Computed values

Within r2SCAN+U, VCsF$_{4}$ [P4/mmm] is found to have a maximum local magnetic moment of 1.50 μB, a magnetisation μ$_{0M}$ of 0.00 T and a FM stabilisation energy against the most favourable competing order of -12 meV per magnetic atom.

Within PBEsol+DMFT at 600 K with a fixed double counting, Ni$_{9}$H [P-3m1] (double counting: fixed, kelvin: 600) is found to have a minimum of the magnetic-ion character at the VBM and at the CBM (DMFT, 0 if gapless or if the gap is set by a wide band) of 0.0 %.

Within r²SCAN, LiNaS [P2$_{1}$3] is found to have a density ρ of 1.68 g/cm3, an energy above the lowest-energy combination of other phases of 65 meV per atom and a cohesive energy of 3.21 eV/atom.

MgZn2-type Os$_{2}$Zr was studied in r²SCAN, where its formation energy equals -0.43 eV/atom.

Within r²SCAN, Sr$_{2}$AgB$_{2}$O$_{6}$ [C2/m] is found to have a formation energy of -2.50 eV/atom.

CuLuO$_{2}$ [P6$_{3}$/mmc] was studied in DD-r2SCANH with spin-orbit coupling, where its theoretical band gap E$_{g}$ equals 4.50 eV.

Mg2CoH5 [P4/nmm] was studied in r²SCAN, where its volume equals 8.0 Å^3/atom.

Within HSE06, LaY2GaO6 [Cmc21] is found to have a theoretical E$_{g}$ (direct) of 5.64 eV.